Simulation summary

At the AM05 level, tetragonal AlInMn [P4_2/mmc] (remark: not the ground state) shows a volume of 18 Å³/atom.